DFT-r2SCAN predicts that Sn<sub>3</sub>InSr<sub>4</sub> (space group Pmm2, orthorhombic) has a shear modulus of 24.2 GPa, a Young's modulus of 58.9 GPa, a Poisson ratio of 0.22, a density of 4.83 g/cm³, a hydrostatic bulk modulus of 34.8 GPa and a universal anisotropy index of 0.21. DFT-r2SCAN predicts that LaPd5As (space group P4/mmm) has a shear modulus of 32.6 GPa, a Young's modulus of 90.3 GPa, a Poisson ratio of 0.38, a density of 9.93 g/cm³, a hydrostatic bulk modulus of 129 GPa and a universal anisotropy index of 0.22. r²SCAN+U predicts that Ag2Mn3(P2O7)2 (space group P-1) has a shear modulus of 34.2 GPa, a Young's modulus of 92.1 GPa, a Poisson ratio of 0.35, a density of 4.42 g/cm³, a hydrostatic bulk modulus of 100 GPa and a universal anisotropy index of 0.74. DFT-r2SCAN predicts that Ni<sub>2</sub>Zr<sub>2</sub>Si<sub>3</sub> (space group Cmcm, orthorhombic) has a shear modulus of 101 GPa, a Young's modulus of 254 GPa, a Poisson ratio of 0.25, a density of 6.22 g/cm³, a hydrostatic bulk modulus of 172 GPa and a universal anisotropy index of 0.17.